1. Pt(CH3)2(CO)2 adsorbed on Si-terminated PtSi(011) (axes b < a < c) precovered with 5.7 I per nm², 1.58 nm² cell: optB88-vdW//rev-vdW-DF2 (remark: a rough estimate, and no saddle) energy to press the molecule through the layer, relative to the gas 0.77 eV
2. Si3H8* dissociation into SiH3SiH2SiH2* and H* on the Si-terminated (112) surface of tetragonal WSi2 with 12.9 preadsorbed O atoms per nm², A = 1.24 nm²: optB88-vdW//rev-vdW-DF2 (remark: not checked against measurements; the surface itself rearranges; it may split as it lands; may include a further rebuilding of the surface) reaction energy (each species adsorbed separately) -0.26 eV
3. reaction Ru(acac)3(g) + 5 O3(g) → Ru(s) + 6 CO2(g) + 9 CO(g) + 21/2 H2(g), acac: acetylacetonate: optB88-vdW//rev-vdW-DF2 (remark: this method missed its lab check, putting depositions too far uphill) electronic reaction energy -24.09 eV, reaction free energy with each gas at 1 bar (200 °C) -39.40 eV, reaction free energy with each gas at 1 bar (300 °C) -42.08 eV, reaction free energy with each gas at 1 bar (400 °C) -44.77 eV
4. HfZrO4 in Pc, Al on Zr's site next to Ta on Hf's site, polar orthorhombic phase, Hf and Zr in alternate (001) planes, charge -2, atom: Al with 6 O at 1.90 to 2.03 Å, part of the defect: r2SCAN ΔSCF (remark: such values missed their lab check, which had only other elements) core-level Al 2p binding-energy shift (relative to Al on Hf's site at charge -1) -0.24 eV, initial-state part of the Al 2p shift (relative to Al on Hf's site at charge -1) -0.19 eV, final-state (screening) part of the Al 2p shift (relative to Al on Hf's site at charge -1) -0.05 eV
5. free-standing ZrO2 slab (parent phase: tetragonal P42/nmc, orientation: (101), cation layers: 6), Miller indices referred to the 3.6 × 3.6 × 5.2 Å cell, unpassivated, 1 Ce_Zr per 45 Å² surface cell, dopants in the second cation layer: LDA on r2SCAN+rVV10 geometries (remark: the same calculation in r2SCAN+rVV10 missed its lab check) segregation energy from the film's middle (negative if favorable) -0.027 eV per Ce
6. otherwise uncovered (110) surface of InSb, reaction PH3(g) + Cl* → PH2* + HCl(g) (exchange with a surface group; the molecule's H atom bonds to the surface group's Cl atom, and the rest of the molecule stays on the surface) at a surface In atom, H on an adjacent Sb, 1.80 nm² surface cell: rev-vdW-DF2//r2SCAN+rVV10 (remark: not checked against measurements; the barrier may be largely the molecule's release from another site; the saddle may be that of another motion) activation barrier (from the adsorbed state) 1.15 eV, transition-state energy (relative to the separated reactants) 0.47 eV, reverse barrier (from the adsorbed products) 0.04 eV, overall barrier (largest rise from any state to a later one, desorption included) 1.59 eV
7. bare TiN(100), surface Ti atom (bonded to 5 N, and to Si of the adsorbate; level with the adsorbate-free surface's top heavy atom) beside reacted SiMe2Cl2 (split into C2H6ClSi (on Ti) and Cl (on Ti)), coverage 0.86 per nm²: r2SCAN on r2SCAN+rVV10 geometries (remark: other products may be lower) Bader charge of Ti (ground state) 1.79 e, Bader charge of Ti (with the core hole, counting its charge) 1.41 e
8. amorphous ternary oxide containing gallium and zinc in a mole ratio of 5 to 1, O atom (bonded to 3 Ga; 2.98 Å from the defect) at an O vacancy (charge +2; the missing O was bonded to 3 Ga; nearest metals Ga at 2.2 Å, Ga at 2.5 Å, Ga at 2.6 Å, Ga at 3.1 Å and Zn at 3.1 Å): r2SCAN (remark: such values missed their lab check; a learned potential made the glass) quadrupole coupling C_Q of ¹⁷O 6.13 MHz, field-gradient asymmetry η 0.57
9. amorphous In-Ga-Zn oxide (In:Ga:Zn = 5:1:6), O atom (neighbours Zn at 1.87 Å (which has 4 O), In at 2.04 Å (5 O), In at 2.16 Å (6 O); 2.88 Å from the defect) at an O vacancy holding one H (charge -1; as H on metal; the missing O was bonded to 3 In and 1 Ga; nearest metals In at 2.2 Å, In at 2.6 Å, Ga at 2.7 Å, In at 2.8 Å and In at 3.3 Å): r2SCAN (remark: such values missed their lab check; a learned potential made the glass; it may ionize in a larger cell; metals trap two of the electrons, and in HSE06 such forms are almost never as stable as charge +1; the sign means little, as η is near 1) quadrupole coupling C_Q of ¹⁷O 3.37 MHz, field-gradient asymmetry η 0.96
10. Si4O5N2-covered Si(001), Si atom (bonded to 1 H at 1.58 Å, 1 O at 1.66 Å, 1 F at 1.70 Å and 2 Si at 2.34 to 2.39 Å; bonded to the added F; 0.9 Å into the Si from the interface) at a regular Si-Si bond with added F (charge -1; 1.0 Å into the Si from the interface) in a stack: HSE06 ΔSCF (remark: atoms' shifts narrowly missed their lab check; one small model of the interface; atoms move off their sites; a bond of the stack has broken; the frozen core made Si's shifts 12% too large in test molecules) core-level Si 2p binding-energy shift (relative to the same atom without the defect) -0.70 eV
11. amorphous ternary oxide containing gallium and zinc in a mole ratio of 1 to 5, O atom (bonded to 2 Ga and 2 Zn; 3.18 Å from the defect) at an O vacancy (charge +2; the missing O was bonded to 1 Ga and 2 Zn; nearest metals Zn at 1.8 Å, Zn at 1.8 Å, Ga at 2.9 Å, Zn at 3.1 Å and Zn at 3.5 Å): LAK on r2SCAN geometries (remark: such values missed their lab check; a learned potential made the glass) quadrupole coupling C_Q of ¹⁷O 1.02 MHz
12. rhodium metal in Fm-3m, [1-12]-oriented step edge on the (110) face, no reconstruction, monolayer-high, from the (5 3 -1) vicinal surface with 4.4 Å wide terraces: PBEsol lowering of the step energy by relaxation (per period) -5 meV, number of missing neighbours per period (within 3.20 Å, beyond the terraces') 1, step period 4.62 Å, step height 1.33 Å
13. β-Ga2O3, clean (010) surface, ordered monolayer of the sulfonic acid C6H6O3S (R-SO3H → RSO3* + H*, R = phenyl, H* on a surface anion), surface density 2.91 molecules per nm², 2 in each cell: optB88-vdW on rev-vdW-DF2 geometries (remark: not checked against measurements; the uncoated surface has a lower, rebuilt form) reaction energy per molecule (from the uncoated surface and the gas, negative if favourable) -3.37 eV
14. sinoite (disilicon dinitride oxide), fluorine–phosphorus defect pair (F(O)–P(Si)), charge +1, spin 1/2, about C1 symmetry, nucleus: N with 1 P at 1.64 Å and 2 Si at 1.76 to 1.78 Å, 1.64 Å from the atom with the most spin: PBEsol on HSE06 geometries isotropic ¹⁴N hyperfine coupling a 13.5 MHz, axial ¹⁴N hyperfine coupling b (A∥ = a + 2b) 7.40 MHz, quadrupole coupling eQVzz/h of ¹⁴N -2.41 MHz, net spin on the atom (in its Voronoi cell) 0.135 electrons
15. gaseous NbCl5(OMe2), name: pentachloro(dimethyl ether)niobium: B2GP-PLYP-D3(BJ)//ωB97X-D3(BJ) (remark: not checked against measurements) vertical ionization energy 10.39 eV, adiabatic ionization energy 9.49 eV, vertical electron affinity 2.38 eV, adiabatic electron affinity 2.78 eV, anion vertical detachment energy 2.97 eV
16. the aqueous cleavage of the Hf-N bond of HfF3-NH2 (a cluster model of the oxidised surface of a nitride of Hf) by water, 3 further explicit waters, in pure water, hydrolysis: PBE0-D3(BJ)/SMD//B3LYP-D4 (remark: this method missed its lab check; the metal has fewer neighbors than in many solids, so may react far more easily than its film; the metal may hold too few waters; ωB97M-V's barriers on metals are below measured ones) Gibbs energy barrier at 25 °C (largest rise from the reactants or any minimum reached first) 49.9 kJ/mol, log10 of the Eyring rate per bond in s⁻¹ (25 °C, in pure water) 4.1
17. HfF4(-111), ligand transfer F* + AlCl(CH3)2 → Cl* + AlF(CH3)2, which hands Cl to a top Hf atom (originally bonded to 6 F), 1.78 nm² cell: rev-vdW-DF2//r2SCAN+rVV10 (remark: not checked against measurements) energy of the most strongly bound state found (relative to the separated reactants) -1.52 eV, reaction energy (from the most strongly bound state found to the separated products) 1.51 eV
18. non-crystalline In–Ga–Zn oxide with [In]:[Ga]:[Zn] = 3:2:1, O atom (bonded to 2 In and 2 Ga; 2.79 Å from the defect) at interstitial H (charge +1; as a hydroxyl; nearest metals Ga at 2.4 Å, In at 2.6 Å, Ga at 2.7 Å, Ga at 2.7 Å and In at 3.2 Å): r2SCAN (remark: such values missed their lab check; a learned potential made the glass) quadrupole coupling C_Q of ¹⁷O 3.37 MHz, field-gradient asymmetry η 0.32
19. amorphous ternary oxide containing indium and gallium in a mole ratio of 1 to 2, O atom (bonded to 3 Ga; 3.56 Å from the defect) at interstitial H (charge -1; as H on metal; nearest metals In at 1.9 Å, In at 2.0 Å, Ga at 3.2 Å, Ga at 3.2 Å and In at 3.5 Å): HSE06 on r2SCAN geometries (remark: such values missed their lab check; a learned potential made the glass; usually not the lowest form at this charge; includes a lasting rearrangement of the glass) quadrupole coupling C_Q of ¹⁷O 5.18 MHz
20. Si–Ge bond cleavage in Si(GeH3)(OH)2-GeH3 (a cluster model of SiGe) by HF in aqueous solution, 1 extra explicit H2O, etchant concentration 1 mol/L, stepwise via adduct: ωB97M-V/SMD//B3LYP-D4 (remark: this method missed its lab check; ωB97M-V's barriers for Ge and SiGe are far above those from measured etch rates) gas-phase electronic part of the Gibbs energy barrier at 25 °C 22.8 kJ/mol, continuum solvation part of the Gibbs energy barrier at 25 °C 1.4 kJ/mol, zero-point part of the Gibbs energy barrier at 25 °C 7.3 kJ/mol, thermal enthalpy part of the Gibbs energy barrier at 25 °C -2.8 kJ/mol, entropic (-TΔS) part of the Gibbs energy barrier at 25 °C 49.9 kJ/mol
21. silicon dangling bond back-bonded to one silicon and two germanium atoms near the interface of HfO2/SiO2 on Si0.75Ge0.25(001) biaxially strained to match silicon, 0.6 Å into the Si0.75Ge0.25 from interface 4, the lower (001) face of Si0.75Ge0.25 against SiO2, total charge 0, reaction: Si• + HF → Si-F + H: RPBE (remark: one path at one site in one model; not checked against measurements) reaction energy from separated reactants to separated products 0.96 eV
22. OsAl in Pm-3m, Fe migration by the vacancy mechanism, on Al's site, paired with a vacancy of Al: RPBE on r2SCAN geometries (remark: not checked against measurements; in the lowest pair an atom of Os has filled the Al vacancy and left its own site empty) solute-vacancy binding energy (positive if they attract) 0.02 eV
23. carbon in Fd-3m, aluminum–aluminum defect pair (Al(C)–Al(C)), charge +1, spin 1/2, about Cs symmetry, nucleus: C with 4 C at 1.50 to 1.56 Å, 1.5 Å from the atom with the most spin: r2SCAN on HSE06 geometries (remark: in a test radical the isotropic part was over 25% off the all-electron value) isotropic ¹³C hyperfine coupling a -10.2 MHz, axial ¹³C hyperfine coupling b (A∥ = a + 2b) 1.72 MHz
24. bare W(110), band of the antisymmetric deformation of CH3 bonded to Si and W (mixed with the umbrella of CH3 bonded to N; the higher in wavenumber of 2 such; 2 modes per cell) at the reacting site after the step SiMe3(NMe2) → SiMe3* + NMe2*, 1.1 nm² cell: rev-vdW-DF2 (remark: such values missed their lab check in r2SCAN+rVV10; the product may have lower forms) harmonic wavenumber (intensity-weighted mean) 1413 cm-1